Simulation summary

Crystal	Symmetry	Functional	Mixing enthalpy with respect to Fm-3m Ba6ZrS8 and Fm-3m Ba6ZrSe8 [meV/atom]	Poisson's ratio νH in the Hill approximation	Polycrystalline longitudinal sound velocity [km/s]	Polycrystalline transverse sound velocity [km/s]	Debye temperature from elastic wave velocities [K]
Ba6ZrSe2S6	Fm-3m	DFT (PBEsol)	15.77	0.261	4.200	2.388	246.6